- BN (F-43m), antiphase boundary on (110), after sliding sideways from the ideal structure, with 2×10²⁰ free holes per cm³: DFT-r2SCAN (remark: not checked against measurements) fault energy per unit area 6060 mJ/m²
- InGaZnO4 quenched into the amorphous state at 3 K ps⁻¹, Ga atom (with a share of the trapped electrons; neighbours O at 1.87, 1.93 and 1.98 Å; nearest metal Zn at 2.39 Å; 4.47 Å from the defect) at interstitial H (charge -1; as a hydroxyl; nearest metals Ga at 2.4 Å, Zn at 2.5 Å, Zn at 2.6 Å, In at 2.7 Å and In at 2.8 Å): DFT-r2SCAN (remark: a learned potential made the glass; metals trap two of the electrons, and in HSE06 such forms are almost never as stable as charge +1; includes a lasting rearrangement of the glass) sphere-projected s population difference for the same atom (defective minus defect-free) 0.15
- first transition state in the aqueous cleavage of the Si-O bond of Si(OSiH3)2(CH3)-OSiH3 (a cluster model of a low-k organosilicate) by acid hydrolysis with H3O⁺, 3 further explicit waters, etchant at 1 mol/L, associative path; at this point: Si-O forms and H transfer: B3LYP-D4/C-PCM silicon–oxygen separation along the bond to the leaving group 1.827 Å, absolute value of the imaginary frequency 489 1/cm, Si···O distance for the bond being formed 2.059 Å, ∠(incoming group···central atom–leaving group) 173 degrees
- isolated slab with 6 metal-atom layers built from bulk antipolar Pbca HfO2 in the (100) orientation, orientation referred to a 10.0 Å × 5.2 Å × 5.0 Å cell, in-plane strain εxx = εyy = -1.5%, uncovered faces: r²SCAN+rVV10 (remark: the same calculation in HSE06 missed its lab check; the k-mesh can miss a band edge) bulk-referenced ionization potential on the side with the higher vacuum level 8.19 eV, bulk-referenced ionization potential on the side with the lower vacuum level 7.85 eV
- the reaction H2O* → OH* + H* on Sc/Si-terminated ScSi(010) (axes c < a < b): rev-vdW-DF2 (remark: not checked against measurements) reaction energy for separately adsorbed reactants and products -1.34 eV
- α-SnO, interstitial Cr atom: r²SCAN+rVV10 (remark: this charge state isn't settled) minimum Cr–O interatomic distance in charge state 0 1.96 Å
- gas-phase dissociation Al(OiPr)3⁻ → Al(OiPr)2⁻ + OiPr: ωB97M-V//ωB97X-D3(BJ) (remark: not checked against measurements) D(0 K) 3.45 eV
- gas-phase reaction Ru(acac)2(CO)2 → Ru(acac)2(CO) + CO, acac: acetylacetonate: rev-vdW-DF2//PBE0-D3(BJ) (remark: the same calculation in ωB97M-V missed its lab check) molar reaction enthalpy at 298 K 192.2 kJ/mol